Simulation summary

HgMg2S2Te [P3m1] | DFT (r2SCAN) | heat of formation -1.0 eV atom⁻¹
CsNa₂AsSe₄ [I-42m] | PET-OMat-S (machine-learned potential) | bulk modulus B_0 17 GPa
Pd4Mn5 [Immm] | DFT (r2SCAN) (remark: not the ground state; doubtful: it relaxed to a cell whose proportions differ from the given one's by over 8%) | bulk modulus B_0 117 GPa
ordered Ga₂Te₀.₅Se₂.₅ [C2], in the Sc₄TeSe₅ lattice | HSE03 | calculated energy band gap 0.0 eV